First-principles data

Task: estimate the GFN1-xTB (tight binding) result for Ti4N3 (space group Cmmm) (-0.75% uniaxial strain along [010]).
Answer: strain energy 0.456 meV atom⁻¹ and uniaxial stress (tension positive) -1.000 GPa

Task: estimate the HSEsol result for CoB (space group Pnma) (+1.5% biaxial strain in the (010) plane).
Answer: strain energy 5.920 meV atom⁻¹ and mean in-plane stress (negative in compression) 8.514 GPa

Q: What does hybrid DFT (HSE06) give for Ta₂Co (space group I4/mcm) (+1% biaxial strain in the (110) plane)?
A: The strain energy is 2.002 meV atom⁻¹ and the mean in-plane stress (negative in compression) is 2.128 GPa.

Task: estimate the DFT (PBEsol) result for MgAg₂SiTe₄ (space group I4̄2m) (-2% biaxial strain in the (100) plane).
Answer: strain energy 3.152 meV atom⁻¹ and mean in-plane stress (negative in compression) -0.828 GPa

Task: estimate the DFT (PBEsol) result for orthorhombic bismuth metasilicate (space group Cmc2₁) (-0.5% biaxial strain in the (100) plane).
Answer: strain energy 0.320 meV atom⁻¹ and mean in-plane stress (negative in compression) -0.745 GPa

Q: What does CHGNet 0.3.0 (machine-learned potential) give for Sr₆AsN (space group C2/m) (-2% uniaxial strain along [100])?
A: The strain energy is 0.814 meV atom⁻¹ and the uniaxial stress (tension positive) is -0.327 GPa.

Q: What does DFT (PBEsol) give for Al4AsSb3 (space group P3m1) (+3% uniaxial strain along [0001])?
A: The strain energy is 7.904 meV atom⁻¹ and the uniaxial stress (tension positive) is 3.075 GPa.

Task: estimate the r2SCAN+SOC result for ZnHgTe₂ (space group P3m1) (-3% biaxial strain in the (11-20) plane).
Answer: strain energy 13.18 meV atom⁻¹ and mean in-plane stress (negative in compression) -2.099 GPa

Task: estimate the r2SCAN+rVV10+SOC result for K₂ThBr₆ (space group P3̄1m) (-1% uniaxial strain along [11-20]).
Answer: strain energy 0.154 meV atom⁻¹ and uniaxial stress (tension positive) -0.123 GPa

Q: What does r2SCAN+SOC give for LiScAlBiO₆ (space group R3) (+3% uniaxial strain along [1-100])?
A: The strain energy is 5.554 meV atom⁻¹ and the uniaxial stress (tension positive) is 5.322 GPa.

Task: estimate the spline MEAM (force field) result for Si (space group Ia-3) (+1.5% biaxial strain in the (110) plane).
Answer: strain energy 7.083 meV atom⁻¹ and mean in-plane stress (negative in compression) 3.424 GPa

Task: estimate the PET-OMAD-S (machine-learned potential) result for zinc-blende ZnS (space group F4̄3m) (+1.5% shear strain between [110] and [001]).
Answer: strain energy 0.641 meV atom⁻¹ and shear stress σ_s 0.711 GPa

Task: estimate the DFT (PBEsol) result for YScN₂ (space group Pmmn) (-0.75% biaxial strain in the (001) plane).
Answer: strain energy 2.027 meV atom⁻¹ and mean in-plane stress (negative in compression) -3.151 GPa

Task: estimate the MACE-MPA-0 (machine-learned potential) result for KCaBiI₆ (space group P312) (+1.6% biaxial strain in the (0001) plane).
Answer: strain energy 1.579 meV atom⁻¹ and mean in-plane stress (negative in compression) 0.319 GPa

Task: estimate the MACE-MPA-0 (machine-learned potential) result for TiAuGa (space group F4̄3m) (-3.6% biaxial strain in the (001) plane, other dimensions held).
Answer: strain energy 39.26 meV atom⁻¹ and mean in-plane stress (negative in compression) -10.33 GPa

Task: estimate the PET-MAD-S 1.6 (machine-learned potential) result for B20 nickel monosilicide (-2.4% uniaxial strain along [001]).
Answer: strain energy -0.119 meV atom⁻¹ and uniaxial stress (tension positive) 0.450 GPa

Q: What does PET-OMAD-S (machine-learned potential) give for Ruddlesden–Popper Sr₄Ti₃O₁₀ (-1% biaxial strain in the (001) plane)?
A: The strain energy is 2.514 meV atom⁻¹ and the mean in-plane stress (negative in compression) is -3.313 GPa.

Task: estimate the PET-MAD-S 1.6 (machine-learned potential) result for MgHg₅Se₄Te₂ (space group P3m1) (+1% biaxial strain in the (0001) plane).
Answer: strain energy 1.399 meV atom⁻¹ and mean in-plane stress (negative in compression) 0.712 GPa

Task: estimate the MACE-MPA-0+D3(BJ) (machine-learned potential) result for α-quartz GeO2 (space group P3121) (+0.8% uniaxial strain along [1-100]).
Answer: strain energy 0.150 meV atom⁻¹ and uniaxial stress (tension positive) 0.435 GPa

Q: What does optB88-vdW give for MgZnGeS₄ (space group I4̄) (-2.4% uniaxial strain along [110])?
A: The strain energy is 2.292 meV atom⁻¹ and the uniaxial stress (tension positive) is -1.634 GPa.

Q: What does PBEsol+D3(BJ) give for cadmium telluride (CdTe) (+1.5% uniaxial strain along [110])?
A: The strain energy is 0.859 meV atom⁻¹ and the uniaxial stress (tension positive) is 0.570 GPa.

Q: What does HSEsol give for AgCu₈ (space group I4/mmm) (+2.4% biaxial strain in the (001) plane, other dimensions held)?
A: The strain energy is 12.39 meV atom⁻¹ and the mean in-plane stress (negative in compression) is 6.234 GPa.

Task: estimate the DFT (r2SCAN) result for titanium dioxide (TiO₂) (space group Pna2₁) (-1% uniaxial strain along [010]).
Answer: strain energy 0.274 meV atom⁻¹ and uniaxial stress (tension positive) -0.358 GPa

Task: estimate the SOGGA result for BSi₂As (space group I4̄2d) (+0.75% biaxial strain in the (001) plane).
Answer: strain energy 1.122 meV atom⁻¹ and mean in-plane stress (negative in compression) 1.514 GPa

Task: estimate the TM result for CdGaAlSSe3 (space group P1) (-1% biaxial strain in the (001) plane).
Answer: strain energy 0.744 meV atom⁻¹ and mean in-plane stress (negative in compression) -0.448 GPa

Q: What does r2SCAN+rVV10 give for In3Ga2P4As (space group Imm2) (-1.5% biaxial strain in the (001) plane, other dimensions held)?
A: The strain energy is 5.698 meV atom⁻¹ and the mean in-plane stress (negative in compression) is -2.653 GPa.

Task: estimate the rMS-RPBEl result for Mg3BN3 (space group P4/mmm) (-1.5% biaxial strain in the (001) plane).
Answer: strain energy 4.686 meV atom⁻¹ and mean in-plane stress (negative in compression) -4.334 GPa

Q: What does DFT (r2SCAN) give for GaAl₃PAs₃ (space group Cm) (-1.5% biaxial strain in the (010) plane)?
A: The strain energy is 5.332 meV atom⁻¹ and the mean in-plane stress (negative in compression) is -2.592 GPa.

Q: What does rVV10 give for WMo₃Se₄Te₄ (space group P3m1) (+3.38% shear strain between [1-100] and [11-20])?
A: The strain energy is 4.474 meV atom⁻¹ and the shear stress σ_s is 1.775 GPa.

Q: What does CHGNet 0.3.0 (machine-learned potential) give for Cd₂SSe (space group I4₁/amd) (-1.5% biaxial strain in the (001) plane)?
A: The strain energy is 0.778 meV atom⁻¹ and the mean in-plane stress (negative in compression) is -0.346 GPa.

Task: estimate the PET-MAD-S 1.6 (machine-learned potential) result for wurtzite ZnTe (space group P63mc) (+1.5% biaxial strain in the (10-10) plane, other dimensions held).
Answer: strain energy 4.427 meV atom⁻¹ and mean in-plane stress (negative in compression) 1.593 GPa

Task: estimate the PET-OMat-S (machine-learned potential) result for magnesite (magnesium carbonate) (space group R3̄c) (-1.5% biaxial strain in the (0001) plane).
Answer: strain energy 4.034 meV atom⁻¹ and mean in-plane stress (negative in compression) -4.397 GPa